Simulation summary

Compound & Space group & Case & Theory & Result \\
\hline
monoclinic Mn2TiS4(110) slab & #12 & 9.4 Å slab & DFT-PBEsol & nearest-neighbor distance averaged over all atoms 2.273 Å; film thickness t from the outermost nuclear positions 8.708 Å; minimum nearest-neighbour distance 2.205 Å \\
trigonal La3N2S(11-20) slab & #164 & 9.5 Å slab & DFT (r2SCAN) & nearest-neighbor distance averaged over all atoms 2.463 Å; film thickness t from the outermost nuclear positions 8.196 Å; minimum nearest-neighbour distance 2.253 Å \\
monoclinic Au8Ga2Sb(110) slab & #12 & 3.7 Å slab & DFT-PBEsol & nearest-neighbor distance averaged over all atoms 2.500 Å; film thickness t from the outermost nuclear positions 2.656 Å; minimum nearest-neighbour distance 2.411 Å \\
tetragonal Sc4ZrZn(110) slab & #123 & 9.1 Å slab & DFT (r2SCAN) & nearest-neighbor distance averaged over all atoms 2.935 Å; film thickness t from the outermost nuclear positions 6.809 Å; minimum nearest-neighbour distance 2.814 Å \\
HfNb2Ge & - & (001)-oriented slab, ca. 8 Å thick, in the ordered crystal's own setting, outermost Nb sites occupied by V & DFT-PBEsol & nearest-neighbor distance averaged over all atoms 2.612 Å; thickness t measured between outermost atomic centres 6.193 Å; nearest-neighbour distance from a substitution site to the rest of the slab 2.514 Å \\
NbW6Mo5 & Immm & (001) surface, 13.4 Å film & DFT (r2SCAN) & nearest-neighbor distance averaged over all atoms 2.691 Å; film thickness t from the outermost nuclear positions 11.13 Å; minimum nearest-neighbour distance 2.646 Å \\
hexagonal VSn2(0001) slab & #180 & 7.3 Å slab & DFT-PBEsol & nearest-neighbor distance averaged over all atoms 2.817 Å; film thickness t from the outermost nuclear positions 5.165 Å; minimum nearest-neighbour distance 2.721 Å \\
monoclinic Fe9Ge(010) slab & #12 & 4.0 Å slab & DFT (r2SCAN) & nearest-neighbor distance averaged over all atoms 2.426 Å; film thickness t from the outermost nuclear positions 2.927 Å; minimum nearest-neighbour distance 2.405 Å \\
Y4CN & Imma & (110) surface, 10.0 Å film & DFT (r2SCAN) & nearest-neighbor distance averaged over all atoms 2.389 Å; film thickness t from the outermost nuclear positions 7.737 Å; minimum nearest-neighbour distance 2.345 Å \\
Ba3Sr2Ca & Cmmm & (100) surface, 13.3 Å film & DFT (r2SCAN) & nearest-neighbor distance averaged over all atoms 4.103 Å; film thickness t from the outermost nuclear positions 10.59 Å; minimum nearest-neighbour distance 3.978 Å \\
full-Heusler MnCo2Al(110) slab & - & 8.0 Å slab & DFT-PBEsol & nearest-neighbor distance averaged over all atoms 2.389 Å; film thickness t from the outermost nuclear positions 6.173 Å; minimum nearest-neighbour distance 2.341 Å \\
LaY4P5 & Immm & (010) surface, 11.4 Å film & DFT (r2SCAN) & nearest-neighbor distance averaged over all atoms 2.829 Å; film thickness t from the outermost nuclear positions 8.931 Å; minimum nearest-neighbour distance 2.756 Å \\
Pb2CdSeTe2 & Imm2 & (100) surface, 8.7 Å film & DFT (r2SCAN) & nearest-neighbor distance averaged over all atoms 2.812 Å; film thickness t from the outermost nuclear positions 7.499 Å; minimum nearest-neighbour distance 2.594 Å \\
CaPt6B2 & P6/mmm & (10-11) surface, 14.4 Å film & DFT (r2SCAN) & nearest-neighbor distance averaged over all atoms 2.224 Å; film thickness t from the outermost nuclear positions 12.64 Å; minimum nearest-neighbour distance 2.083 Å \\
CsK2Sb & Fm-3m & (110) surface, 6.0 Å film & hybrid DFT (HSE06) & nearest-neighbor distance averaged over all atoms 3.573 Å; film thickness t from the outermost nuclear positions 3.619 Å; minimum nearest-neighbour distance 3.497 Å \\
triclinic K3BiO4(100) slab & #2 & 12.1 Å slab & DFT-PBEsol & nearest-neighbor distance averaged over all atoms 2.260 Å; film thickness t from the outermost nuclear positions 10.98 Å; minimum nearest-neighbour distance 2.017 Å \\
monoclinic ordered Cd0.25Zn0.75S0.75Te0.25(010) slab & #8 & 5.9 Å slab & hybrid DFT (HSE06) & nearest-neighbor distance averaged over all atoms 2.363 Å; film thickness t from the outermost nuclear positions 4.964 Å; minimum nearest-neighbour distance 2.277 Å \\
hexagonal ordered Hf0.5Zr0.5Sb0.5As0.5(11-20) slab & #187 & 5.8 Å slab & DFT (r2SCAN) & nearest-neighbor distance averaged over all atoms 2.633 Å; film thickness t from the outermost nuclear positions 4.446 Å; minimum nearest-neighbour distance 2.533 Å \\
tetragonal Sc4GeS3(100) slab & #139 & 7.8 Å slab & DFT (r2SCAN) & nearest-neighbor distance averaged over all atoms 2.572 Å; film thickness t from the outermost nuclear positions 5.731 Å; minimum nearest-neighbour distance 2.481 Å \\
hexagonal LaMn6Sn4Ge2(10-11) slab & #191 & 12.2 Å slab & DFT-PBEsol & nearest-neighbor distance averaged over all atoms 2.620 Å; film thickness t from the outermost nuclear positions 10.95 Å; minimum nearest-neighbour distance 2.448 Å \\
tetragonal Cu2AlBS4(100) slab & #82 & 10.1 Å slab & hybrid DFT (HSE06) & nearest-neighbor distance averaged over all atoms 2.033 Å; film thickness t from the outermost nuclear positions 10.46 Å; minimum nearest-neighbour distance 1.789 Å \\
hexagonal Mn4AlC2As(11-20) slab & #187 & 4.4 Å slab & DFT-PBEsol & nearest-neighbor distance averaged over all atoms 2.035 Å; film thickness t from the outermost nuclear positions 3.726 Å; minimum nearest-neighbour distance 1.832 Å \\
tetragonal Pt3Ga(101) slab & #140 & 11.2 Å slab & DFT (r2SCAN) & nearest-neighbor distance averaged over all atoms 2.568 Å; film thickness t from the outermost nuclear positions 9.233 Å; minimum nearest-neighbour distance 2.505 Å \\
YClBr2 & C2/m & sheet, 3 layers & r²SCAN+D3(BJ) & nearest-neighbor distance averaged over all atoms 2.719 Å; thickness t measured between outermost atomic centres 15.85 Å; average interlayer spacing 6.328 Å \\
CdHg3ZnTe5 & R3m & (11-20) surface, 6.8 Å film & DFT (r2SCAN) & nearest-neighbor distance averaged over all atoms 2.737 Å; film thickness t from the outermost nuclear positions 5.067 Å; minimum nearest-neighbour distance 2.591 Å \\
tetragonal Co2Fe(101) slab & #140 & 3.4 Å slab & DFT-PBEsol & nearest-neighbor distance averaged over all atoms 2.252 Å; film thickness t from the outermost nuclear positions 2.407 Å; minimum nearest-neighbour distance 2.247 Å \\
orthorhombic germanium disulphide(100) slab & #43 & 11.9 Å slab & DFT (r2SCAN) & nearest-neighbor distance averaged over all atoms 2.210 Å; film thickness t from the outermost nuclear positions 12.53 Å; minimum nearest-neighbour distance 2.062 Å \\
SnGe4S3Te2 & R3m & (11-20) surface, 8.1 Å film & DFT-PBEsol & nearest-neighbor distance averaged over all atoms 2.530 Å; film thickness t from the outermost nuclear positions 6.398 Å; minimum nearest-neighbour distance 2.408 Å \\
Ta2WCo9 & - & (0001) film, about 12 Å thick ({111} on the underlying cubic axes), with Rh for the outermost Co & DFT-PBEsol & nearest-neighbor distance averaged over all atoms 2.510 Å; thickness t measured between outermost atomic centres 10.51 Å; nearest-neighbour distance from a substitution site to the rest of the slab 2.530 Å \\
trigonal HfTi2Se6 & #162 & isolated sheet, 1 monolayer & r²SCAN+D3(BJ) & nearest-neighbor distance averaged over all atoms 2.575 Å; thickness t measured between outermost atomic centres 3.064 Å; cell parameter a 6.272 Å \\
Ba4AsBr5 & Immm & (100) surface, 7.3 Å film & DFT (r2SCAN) & nearest-neighbor distance averaged over all atoms 3.157 Å; film thickness t from the outermost nuclear positions 5.146 Å; minimum nearest-neighbour distance 3.069 Å \\
hexagonal BaPdIn(10-10) slab & #189 & 6.7 Å slab & DFT (r2SCAN) & nearest-neighbor distance averaged over all atoms 2.961 Å; film thickness t from the outermost nuclear positions 5.665 Å; minimum nearest-neighbour distance 2.778 Å \\